Q: What does r2SCAN, of the electrons alone, at long wavelengths give for lithium hexafluoroniobate (#225)?
A: The index of refraction is 1.430 and the n_max − n_min is 0.000.

Q: What does r2SCAN, of the electrons alone, at long wavelengths give for barium azide (#12)?
A: The index of refraction is 1.664 and the n_max − n_min is 0.473.